| Formula | Symmetry | System | Theory | Remark | Result | lab value |
|---|---|---|---|---|---|---|
| CdZn7S8 | Pm | In-for-Zn substitution (site 4 of 7), 1 of 14 replaced | r²SCAN | - | substitution energy 1.97 eV | - |
| CoPd2Se4 | C2/m | - | PET-OMat-S (machine-learned potential) | - | E_f -0.27 eV/atom | - |
| wurtzite BP | P63mc | Se substituting for B, 1 in 36 | GFN1-xTB (tight binding) | - | calculated widest band gap in the vicinity of the Fermi level 0.803 eV; calculated HOMO-LUMO gap 0.000 eV | undoped BP (sphalerite): band gap 2.1 eV (298 K, approximate) |
| La2Pd4Al3Si | P-4m2 | - | HSE06 | - | density of states within about 0.4 eV of the Fermi energy 0.489 states/eV per atom | - |
| NiCu(10-11) slab | R-3m | 8.5 Å thick film | EV93 | - | net spin moment 0.27 Bohr magnetons per atom | - |
| zirconium tetraiodide | C2/c | neutral Zr vacancy defect, 40-atom supercell, Zr-rich conditions | rVV10 | - | formation enthalpy 5.55 eV | - |
| CsTlCu2Cl4 | I222 | (010) surface, 7.9 Å film | vdW-DF2 | doubtful: it includes the strain energy of another functional's geometry | specific surface energy 0.17 J m⁻² | - |
| Ti3InN | Cmmm | B-for-N substitution, 1 of 6 replaced | r²SCAN | - | density of states within about 0.4 eV of the Fermi energy 0.637 states/eV per atom | - |
| BaSr2In3Sn3H3 | R3 | - | PET-OMAD-S (machine-learned potential) | - | mean atomic volume 24.4 Å3/atom | - |
| Hf3Al2(100) slab | P4_2/mnm | 7.5 Å thick film | PBEsol | - | specific surface energy 2.15 J m⁻² | - |
| MoCuAl2 | P4/mmm | In-for-Al substitution, x_In = 6.25% | HSE06 | doubtful | total spin moment per cell 6.028 μB | - |
| Ti6VSb2 | P-62m | neutral vanadium antisite on the Sb site, supercell size: 27 atoms | SCAN+rVV10 | - | density of states within about 0.4 eV of the Fermi energy 1.032 states/eV per atom | - |
| LuScC3N6 | R3 | - | LDA | - | calculated bandgap energy 3.09 eV | - |
| Zr3Te(110) slab | P4/mmm | 10.5 Å thick film | r²SCAN+D3(BJ)-ATM | - | specific surface energy 1.53 J m⁻² | - |
| W2NCl8 | P-1 | S-for-Cl substitution (site 4 of 4), 1 of 24 replaced | r²SCAN+rVV10 | doubtful: the average over energy may be far from the value at the Fermi level itself, and can even change the other way | density of states within about 0.4 eV of the Fermi energy 0.383 states/eV per atom | - |
| scheelite-type CaMoO4 | I41/a | Zn substituting for Mo, 1 in 4 | HSE06 | - | calculated HOMO-LUMO gap 3.005 eV; total spin moment per cell 4 μB; largest local spin magnetic moment μ_spin 0.737 μB | - |
| Pd7Ag6 | R-3m | neutral Ag vacancy defect (8-fold site), 52-atom supercell, Pd-rich conditions | r²SCAN+SOC | doubtful: it includes the strain energy of another functional's geometry | formation enthalpy 1.15 eV | - |
| Na2NiPbO4 | P2/m | F-for-O substitution (next to 3 Na, 2 Ni and 1 Pb), x_F = 12.5% | PBEsol | doubtful: the moment doesn't fit the electron count, so bands are partly filled on this k-mesh | total spin moment per cell 4.704 μB; largest local spin magnetic moment μ_spin 1.546 μB | - |
| Sr2Pt4AlSi3 | P-4m2 | - | r²SCAN+SOC | - | density of states within about 0.4 eV of the Fermi energy 0.497 states/eV per atom | - |
| tetragonal spinel copper(II) chromite | - | Ag-for-Cu substitution, 1 of 4 replaced | optPBE-vdW | - | density of states within about 0.4 eV of the Fermi energy 0.522 states/eV per atom; spin polarization around the Fermi energy 97.96 %; total spin moment per cell 20 μB; largest local spin magnetic moment μ_spin 2.607 μB | - |
| FrLi2As(010) slab | Pmmn | 14.1 Å thick film | HSE06 | - | ionization potential (IP) 2.95 eV | - |
| CoPd4Ni3 | P3m1 | - | PBEsol | - | net spin moment 0.58 Bohr magnetons per atom | - |
| HgZnSe2 | P-4m2 | Ag-for-Zn substitution, 1 of 8 replaced | PBEsol | - | substitution energy 1.61 eV | - |
| ScHfZr6 | P-6m2 | neutral Zr self-interstitial, supercell size: 24 atoms, reference: pure elements | OFR2 | doubtful: it includes the strain energy of another functional's geometry | formation enthalpy 2.73 eV | - |
| rock-salt scandium phosphide | Fm-3m | neutral P vacancy defect, 32-atom supercell, P-rich conditions | LDA | - | formation enthalpy 3.11 eV | - |
| ScAl5N6 | P3m1 | In substituting for Al (site 1 of 5), 1 in 20 | HSE06 | - | calculated widest band gap in the vicinity of the Fermi level 4.319 eV; calculated HOMO-LUMO gap 4.319 eV | - |
| La6YS8 | I4/mmm | neutral Y self-interstitial, supercell size: 30 atoms, reference: pure elements | HSE06 | doubtful: it includes the strain energy of another functional's geometry | formation enthalpy -0.81 eV | - |
| CsRbPuO2Br4 | Cm | - | HSE06 | - | net spin moment 0.22 Bohr magnetons per atom | - |
| B19 TiPt | - | Zr-for-Ti substitution, x_Zr = 12.5% | PBEsol | - | density of states within about 0.4 eV of the Fermi energy 0.973 states/eV per atom | - |
| SnSiO4(010) slab | Cmmm | 12.9 Å thick film | rigid-ion Morse (force field) | - | specific surface energy 1.94 J m⁻² | - |
| IrCu(110) slab | P4/nmm | 7.7 Å thick film | PBEsol | - | density of states within about 0.2 eV of the Fermi energy 1.107 states/eV per atom | - |
| Ni3Si | Pm-3m | (311) surface, 5.2 Å film | r²SCAN | - | work function φ 4.66 eV | - |